## AgRbC₂ (P4/mmm, tetragonal), As_C, 1 in 16
mBEEF results
remark: doubtful: it includes the strain energy of another functional's geometry
substitutional energy: 1.8 eV

## Cd8Se3Te5 (Cm), Zn substituting for Cd (site 5 of 5), 1 in 16
r2SCAN+rVV10 results
remark: doubtful: it includes the strain energy of another functional's geometry
substitutional energy: 0.0 eV

## Sn₂Zn₂KRb₃ (Pm, monoclinic), Sr_Rb (site 3 of 3), 1 in 12
PET-OMat-S+D3(BJ) (machine-learned potential) results
substitutional energy: -0.2 eV

## Sn₆AuCo (R3̄, rhombohedral), Pd_Au, 1 in 4
r2SCAN+SOC results
remark: doubtful: it includes the strain energy of another functional's geometry
substitutional energy: -0.3 eV